At the rev-vdW-DF2 level, the reaction HCOOH* → HCO* + OH* on Ir(211) precovered with 1.6 (Cp) per nm² (1.82 nm² cell) (remark: not checked against measurements) shows a reaction energy (each species adsorbed separately) of -0.80 eV. According to rev-vdW-DF2, the reaction Rh(EtCp)(chd)* + O* → Rh(chd)* + cyclo[C(CH2CH3)CH(O)CHCHCH]* on Rh(100) (chd: 1,3-cyclohexadiene) (remark: this method puts whole depositions too far uphill) has a reaction energy (each species adsorbed separately) of -2.10 eV.